{"formula": "tetragonal Al5AgCo4", "sg": "P4/mmm", "case": "Au atom occupying an Ag lattice site, 1/4 substitution", "xc": "PBEsol", "density of states N(E) averaged over approximately EF ± 0.4 eV [states/eV per atom]": 0.474, "M_tot per cell [μ_B]": 0.002, "maximum spin magnetic moment on a single atom [μ_B]": 0.000}
{"formula": "cubic In2Sc6O", "sg": "Fm-3m", "case": "Si atom occupying an In lattice site, 1/8 substitution", "xc": "PBEsol", "density of states N(E) averaged over approximately EF ± 0.4 eV [states/eV per atom]": 1.009}
{"formula": "triclinic Al4Ni3Ru3Nb2", "sg": "P1", "case": "neutral Ni-on-Ru antisite defect (site 2 of 3), calculated in a cell of 36 atoms", "xc": "PBEsol", "remark": "doubtful: it relaxed to a cell whose proportions differ from the given one's by over 8%", "density of states N(E) averaged over approximately EF ± 0.4 eV [states/eV per atom]": 0.593}
{"formula": "monoclinic Nb2Ta4HfC7", "sg": "C2/m", "case": "neutral interstitial N atom, calculated in a cell of 28 atoms", "xc": "LDA", "density of states N(E) averaged over approximately EF ± 0.4 eV [states/eV per atom]": 0.295}
{"formula": "cubic Rh7Ru", "sg": "Fm-3m", "xc": "TASK", "density of states N(E) averaged over approximately EF ± 0.4 eV [states/eV per atom]": 1.250}
{"formula": "cubic Cr3NbC4", "sg": "Pm-3m", "xc": "PBEsol", "density of states N(E) averaged over approximately EF ± 0.4 eV [states/eV per atom]": 0.859, "spin polarization near EF [%]": 43.05, "maximum spin magnetic moment on a single atom [μ_B]": 1.399}
{"formula": "alpha-Ta2C", "xc": "optB88-vdW", "density of states N(E) averaged over approximately EF ± 0.4 eV [states/eV per atom]": 0.266}
{"formula": "orthorhombic PdMg4Ba", "sg": "Pmma", "case": "neutral Mg-on-Pd antisite defect, calculated in a cell of 24 atoms", "xc": "SG4", "density of states N(E) averaged over approximately EF ± 0.4 eV [states/eV per atom]": 0.623}
{"formula": "orthorhombic W3SiO8", "sg": "C222", "xc": "rev-vdW-DF2", "density of states N(E) averaged over approximately EF ± 0.4 eV [states/eV per atom]": 0.307}
{"formula": "V2AlC MAX phase", "sg": "P63/mmc", "xc": "r2SCAN", "density of states N(E) averaged over approximately EF ± 0.4 eV [states/eV per atom]": 0.538}
{"formula": "tetragonal Au6NiMg", "sg": "P4/mmm", "case": "Al atom occupying a Mg lattice site, 1/4 substitution", "xc": "mBEEF", "remark": "doubtful: the cell isn't fully relaxed", "density of states N(E) averaged over approximately EF ± 0.4 eV [states/eV per atom]": 0.450}
{"formula": "triclinic PtNi3Rh6Ir4", "sg": "P1", "xc": "HISS", "density of states N(E) averaged over approximately EF ± 0.4 eV [states/eV per atom]": 0.765, "mixing energy relative to Ir2Rh3Pt2 and Ir2Rh3Ni2 in the C2/m structure [meV per atom]": -1.851}
{"formula": "C14 Laves phase Mg2Ba", "case": "La atom occupying a Ba lattice site, 1/12 substitution", "xc": "r2SCAN+rVV10", "density of states N(E) averaged over approximately EF ± 0.4 eV [states/eV per atom]": 0.790}
{"formula": "NaCl-type GaTe", "xc": "PBEsol+SOC", "density of states N(E) averaged over approximately EF ± 0.4 eV [states/eV per atom]": 0.399}
{"formula": "monoclinic Zn4Pt8Si3Ge", "sg": "Cm", "xc": "PBEsol", "density of states N(E) averaged over approximately EF ± 0.4 eV [states/eV per atom]": 0.337, "mixing energy relative to Pt2ZnSi and Pt2ZnGe in the P21/m structure [meV per atom]": 1.403}
{"formula": "D022 Al3Nb", "case": "Be atom occupying an Al lattice site (site 1 of 2), dopant: Be, 16.7%", "xc": "r2SCAN+rVV10", "density of states N(E) averaged over approximately EF ± 0.4 eV [states/eV per atom]": 0.297}
{"formula": "CaNb3O6", "sg": "Immm", "case": "Zr substituting for Nb (6-fold site), 1 in 12", "xc": "HSE06", "density of states N(E) averaged over approximately EF ± 0.4 eV [states/eV per atom]": 0.178}
{"formula": "BaSr2Ag6", "sg": "P6/mmm", "case": "Zn substituting for Ag, 1 in 18", "xc": "HSE06", "density of states N(E) averaged over approximately EF ± 0.4 eV [states/eV per atom]": 0.375}
{"formula": "cubic Pd3Yb", "sg": "Pm-3m", "xc": "LDA", "density of states N(E) averaged over approximately EF ± 0.4 eV [states/eV per atom]": 0.786}
{"formula": "rhombohedral NbTi3ZrN5", "sg": "R3m", "case": "neutral Nb-on-Ti antisite defect (site 1 of 3), calculated in a cell of 40 atoms", "xc": "r2SCAN", "remark": "doubtful: the cells may differ in a second way, such as a distortion that only some of them made, so their differences needn't come from the stated change", "density of states N(E) averaged over approximately EF ± 0.4 eV [states/eV per atom]": 0.389}
{"formula": "tetragonal AgTa8", "sg": "I4/mmm", "case": "In atom occupying an Ag lattice site, 1/5 substitution", "xc": "r2SCAN+SOC", "density of states N(E) averaged over approximately EF ± 0.4 eV [states/eV per atom]": 0.890}
{"formula": "orthorhombic W3NbS2Se6", "sg": "Imm2", "case": "neutral missing S atom, calculated in a cell of 24 atoms", "xc": "HSE06", "remark": "doubtful: the average over energy may be far from the value at the Fermi level itself, and can even change the other way", "density of states N(E) averaged over approximately EF ± 0.4 eV [states/eV per atom]": 0.106}
{"formula": "hexagonal GaFe6Ge", "sg": "P-6m2", "case": "neutral interstitial N atom, calculated in a cell of 24 atoms", "xc": "r2SCAN", "density of states N(E) averaged over approximately EF ± 0.4 eV [states/eV per atom]": 0.562, "spin polarization near EF [%]": -33.19, "M_tot per cell [μ_B]": 44.51, "maximum spin magnetic moment on a single atom [μ_B]": 2.686}
{"formula": "orthorhombic WTaSe4", "sg": "Pmma", "xc": "HISS", "density of states N(E) averaged over approximately EF ± 0.4 eV [states/eV per atom]": 0.305}